First-principles data

Crystal & Theory & Remark & Undoped Seebeck coefficient at room temperature in the density-of-states scattering model [μV/K] & Undoped Seebeck coefficient at 600 K in the density-of-states scattering model [μV/K] & Undoped Seebeck coefficient at 900 K in the density-of-states scattering model [μV/K] \\
\hline
lapieite (CuNiSbS$_{3}$) & r2SCAN + SOC & The undoped crystal's own electrons and holes change the coefficient by 10 μV/K or more up to 10¹⁹ per cm³ at 600 K and up to 10²⁰ at 900 K, and the second set's often at heavier doping and lower temperature too. Those values hang on the gap, and on giving electrons and holes the same relaxation time. r2SCAN usually makes a gap too narrow. HSE06 gives these bands a gap of 1.39 eV & -412 & -103 & -37 \\